Computed values

Calculations on the Si-O bond-breaking step in PSG wet etching by aqueous HF (cluster model Si(OH)3-OPO(OH)2) (extra explicit waters: 3, etchant: 1 M, mechanism: associative) with DLPNO-CCSD(T)/CBS//B3LYP-D4 plus ωB97M-V/SMD solvation (remark: this method missed its lab check; the change with temperature is unreliable) yield a per-bond log10 TST rate (rate in s⁻¹) for 1 M etchant at T = 80 °C of 5.8. With LC-ωPBE-D3(BJ)/SMD//B3LYP-D4, we obtain for Si-Ge bond breaking by OH⁻(aq) in SiGe modeled as a Si(GeH3)3-GeH3 cluster (extra explicit waters: 3, etchant: 1 M, mechanism: associative) (remark: this method missed its lab check; the change with temperature is unreliable; ωB97M-V's barriers for Ge and SiGe are far above those from measured etch rates) a per-bond log10 TST rate (rate in s⁻¹) for 1 M etchant at T = 80 °C of 0.6. With LC-ωPBE-D3(BJ)/SMD//B3LYP-D4, we obtain for the aqueous cleavage of the B-O bond of [B(OH)3-OH]⁻ by H2O2 (keeping its O-O bond) (with 3 extra water molecules treated explicitly, 1 mol L⁻¹ etchant, via a dissociative pathway) (remark: this method missed its lab check; the change with temperature is unreliable) a per-bond log10 TST rate (rate in s⁻¹) for 1 M etchant at T = 80 °C of 2.9. With ωB97M-V/C-PCM//B3LYP-D4, we obtain for the aqueous reaction between the HF2⁻ anion and Ge(OH)3-H that breaks the Ge–H bond (extra explicit waters: 3, etchant: 1 M, mechanism: associative) (remark: this method missed its lab check; the change with temperature is unreliable; ωB97M-V's barriers for Ge and SiGe are far above those from measured etch rates) a per-bond log10 TST rate (rate in s⁻¹) for 1 M etchant at T = 80 °C of -4.5. Calculations on the aqueous oxidation of the Si-H bond of Si(OSiH3)3-H (a cluster model of silicon's native oxide) by peracetic acid with HF (3 additional explicit water molecules, 1 M preassociated etchant, stepwise oxidation) with PBE0-D3(BJ)/SMD//B3LYP-D4 (remark: this method missed its lab check; the change with temperature is unreliable) yield a decadic logarithm of the Eyring–Polanyi rate per bond in s⁻¹ at 80 °C with the pre-formed etchant complex at 1 mol dm⁻³ of -3.1. Calculations on the aqueous cleavage of the Si-Cl bond of Si(SiH3)3-Cl (a cluster model of silicon after a halogen's etch) by water (helped by F⁻) (3 more waters included explicitly, 1 mol dm⁻³ etchant, proceeds directly with no adduct) with ωB97M-V/C-PCM//B3LYP-D4 (remark: this method missed its lab check; the change with temperature is unreliable; rough, as its top isn't a saddle) yield a per-bond log10 TST rate (rate in s⁻¹) for 1 M etchant at T = 80 °C of 2.3. With PBE0-D3(BJ)/SMD//B3LYP-D4, we obtain for Ge-Ge scission by OH⁻(aq) (Ge model cluster: GeH(GeH3)F-GeH3) (extra explicit waters: 3, etchant: 1 M, mechanism: associative) (remark: this method missed its lab check; the change with temperature is unreliable; ωB97M-V's barriers for Ge and SiGe are far above those from measured etch rates) a per-bond log10 TST rate (rate in s⁻¹) for 1 M etchant at T = 80 °C of -0.6. Calculations on the aqueous oxidation of the Si-Si bond of SiF3-Si(SiH3)3 (a cluster model of silicon) by H2O2 (3 further explicit waters, etchant at 1 mol/L, multistep oxidation) with r2SCAN-D4/SMD//B3LYP-D4 (remark: this method missed its lab check; the change with temperature is unreliable) yield a per-bond log10 TST rate (rate in s⁻¹) for 1 M etchant at T = 80 °C of 7.3. With PBE0-D3(BJ)/SMD//B3LYP-D4, we obtain for aqueous Ge-Si scission with F⁻ as the etching species (Ge(SiH3)(OH)2-SiH3 cluster for SiGe) (6 more waters included explicitly, 1 mol dm⁻³ etchant, proceeds directly with no adduct) (remark: this method missed its lab check; the change with temperature is unreliable; ωB97M-V's barriers for Ge and SiGe are far above those from measured etch rates) a per-bond log10 TST rate (rate in s⁻¹) for 1 M etchant at T = 80 °C of -6.7. With PBE0-D3(BJ)/SMD//B3LYP-D4, we obtain for Ge-Ge bond cleavage by H3PO4 in the germanium cluster model GeH2(GeH3)-GeH3 in water (3 more waters included explicitly, 1 mol dm⁻³ etchant, proceeds directly with no adduct) (remark: this method missed its lab check; the change with temperature is unreliable; ωB97M-V's barriers for Ge and SiGe are far above those from measured etch rates) a per-bond log10 TST rate (rate in s⁻¹) for 1 M etchant at T = 80 °C of -13.6 and a per-bond log10 TST rate (rate in s⁻¹) for 1 M etchant at T = 160 °C of -10.5. With PBE0-D3(BJ)/SMD//B3LYP-D4, we obtain for the aqueous cleavage of the Si-C bond of Si(OH)3-CH2OH (a cluster model of a low-k film, as made or after a plasma) by water (pure water, 3 explicit water molecules added, via the associative pathway) (remark: this method missed its lab check; the change with temperature is unreliable) a base-10 logarithm of the per-bond Eyring rate (s⁻¹) in neat water at 80 °C of -13.7 and a base-10 logarithm of the per-bond Eyring rate (s⁻¹) in neat water at 160 °C of -10.5. Calculations on H3PO4 attack on a Si(OH)2F-OSi(OH)3 cluster representing SiO2 with Si–O bond rupture in aqueous medium (extra explicit waters: 3, etchant: 1 M, mechanism: associative) with PBE0-D3(BJ)/SMD//B3LYP-D4 (remark: this method missed its lab check; the change with temperature is unreliable) yield a per-bond log10 TST rate (rate in s⁻¹) for 1 M etchant at T = 80 °C of 3.1 and a per-bond log10 TST rate (rate in s⁻¹) for 1 M etchant at T = 160 °C of 2.6. Calculations on the aqueous cleavage of the Si-N bond of Si(NH2)2(OH)-NH2 (a cluster model of silicon nitride) by H3PO4 (3 further explicit waters, etchant at 1 mol/L, associative path) with PBE0-D3(BJ)/SMD//B3LYP-D4 (remark: this method missed its lab check; the change with temperature is unreliable; ωB97M-V's Si-N barriers are far below those from measured etch rates) yield a per-bond log10 TST rate (rate in s⁻¹) for 1 M etchant at T = 80 °C of 6.4 and a per-bond log10 TST rate (rate in s⁻¹) for 1 M etchant at T = 160 °C of 7.8. With ωB97M-V/C-PCM//B3LYP-D4, we obtain for the cleavage of the Si–O bond of SiH3-OH by HF in the presence of H3O⁺ in water (associative route in 1 M pre-associated etchant with 3 extra explicit solvent waters) (remark: this method missed its lab check; the change with temperature is unreliable) a decadic logarithm of the Eyring–Polanyi rate per bond in s⁻¹ at 80 °C with the pre-formed etchant complex at 1 mol dm⁻³ of 4.6. With LC-ωPBE-D3(BJ)/SMD//B3LYP-D4, we obtain for the aqueous cleavage of the B-O bond of B(OH)2-OSi(OH)3 (a cluster model of borosilicate glass) by HF with HCl (3 further explicit waters, etchant at 1 mol/L, its parts already together, associative path) (remark: this method missed its lab check; the change with temperature is unreliable) a decadic logarithm of the Eyring–Polanyi rate per bond in s⁻¹ at 80 °C with the pre-formed etchant complex at 1 mol dm⁻³ of 5.5. With LC-ωPBE-D3(BJ)/SMD//B3LYP-D4, we obtain for the aqueous oxidation of the Si-C bond of Si(OH)3-CH3 (a cluster model of a low-k organosilicate) by peracetic acid (stepwise oxidation mechanism, 3 additional explicit waters, etchant concentration 1 mol/L) (remark: this method missed its lab check; the change with temperature is unreliable) a per-bond log10 TST rate (rate in s⁻¹) for 1 M etchant at T = 80 °C of -15.6. With ωB97M-V/C-PCM//B3LYP-D4, we obtain for the aqueous cleavage of the Si-Si bond of SiF-Si across the dimer of a nine-atom cage cut from Si(100) and capped with H (a cluster model of silicon) by F⁻ (extra explicit waters: 3, etchant: 1 M, mechanism: associative) (remark: this method missed its lab check; the change with temperature is unreliable) a per-bond log10 TST rate (rate in s⁻¹) for 1 M etchant at T = 80 °C of 5.4. With r2SCAN-D4/SMD//B3LYP-D4, we obtain for the aqueous Si–Ge oxidation reaction between H2O2 and the Si(GeH3)3–GeH3 molecular cluster model of SiGe (stepwise oxidation mechanism, 3 additional explicit waters, etchant concentration 1 mol/L) (remark: this method missed its lab check; the change with temperature is unreliable; ωB97M-V's barriers for Ge and SiGe are far above those from measured etch rates) a per-bond log10 TST rate (rate in s⁻¹) for 1 M etchant at T = 80 °C of -3.7. Calculations on HCl attack on a Ga(OH)2(H2O)-PH2 cluster representing GaP with Ga–P bond rupture in aqueous medium (microsolvated by 3 additional H2O, c(preassociated etchant) = 1 mol/L, entering ligand first adds to the metal center) with DLPNO-CCSD(T)/CBS//B3LYP-D4 plus ωB97M-V/SMD solvation (remark: this method missed its lab check; the change with temperature is unreliable; the metal has fewer neighbors than in many solids, so may react far more easily than its film; the metal may hold too few waters; ωB97M-V's barriers on metals are below measured ones) yield a decadic logarithm of the Eyring–Polanyi rate per bond in s⁻¹ at 80 °C with the pre-formed etchant complex at 1 mol dm⁻³ of 1.7. With DLPNO-CCSD(T)/CBS//B3LYP-D4 plus ωB97M-V/SMD solvation, we obtain for the ring opening of Si(OH)2O(SiH2O), a cluster model of strained SiO2, by OH⁻ in aqueous solution at the Si–O bond of Si(OH)2-O (extra explicit waters: 3, etchant: 1 M, mechanism: associative) (remark: this method missed its lab check; the change with temperature is unreliable) a per-bond log10 TST rate (rate in s⁻¹) for 1 M etchant at T = 80 °C of 5.7. Calculations on the oxidation of the Ge–H bond in the germanium cluster model Ge(GeH3)2(OH)-H by HO2⁻ in water (3 additional explicit water molecules, 1 M etchant, single-step oxidation) with ωB97M-V/C-PCM//B3LYP-D4 (remark: this method missed its lab check; the change with temperature is unreliable; B3LYP-D4 and ωB97M-V disagree, so the saddle may be misplaced; probably too high, as this functional overestimates saddles with a long O-O bond; ωB97M-V's barriers for Ge and SiGe are far above those from measured etch rates) yield a per-bond log10 TST rate (rate in s⁻¹) for 1 M etchant at T = 80 °C of -8.3. Calculations on the aqueous cleavage of the Si-O bond of Si(OH)2-O in the ring Si(OH)2O(Si(OH)2O) (a cluster model of strained SiO2) by water (helped by H3PO4) (extra explicit waters: 3, etchant: 1 M, mechanism: associative) with LC-ωPBE-D3(BJ)/SMD//B3LYP-D4 (remark: this method missed its lab check; the change with temperature is unreliable) yield a per-bond log10 TST rate (rate in s⁻¹) for 1 M etchant at T = 80 °C of 6.4 and a per-bond log10 TST rate (rate in s⁻¹) for 1 M etchant at T = 160 °C of 5.4. Calculations on the aqueous cleavage of the Si-O bond of Si(OH)2-O in the ring Si(OH)2O(Si(OH)2O) (a cluster model of strained SiO2) by H3PO4 (extra explicit waters: 3, etchant: 1 M, mechanism: associative) with r2SCAN-D4/SMD//B3LYP-D4 (remark: this method missed its lab check; the change with temperature is unreliable) yield a per-bond log10 TST rate (rate in s⁻¹) for 1 M etchant at T = 80 °C of 9.3 and a per-bond log10 TST rate (rate in s⁻¹) for 1 M etchant at T = 160 °C of 8.2. With PBE0-D3(BJ)/SMD//B3LYP-D4, we obtain for the aqueous cleavage of the Si-C bond of Si(OH)2-CH2 in the ring Si(OH)2CH2(SiH2CH2)2 (a cluster model of SiC or SiCO) by F⁻ (extra explicit waters: 3, etchant: 1 M, mechanism: associative) (remark: this method missed its lab check; the change with temperature is unreliable) a per-bond log10 TST rate (rate in s⁻¹) for 1 M etchant at T = 80 °C of -10.6.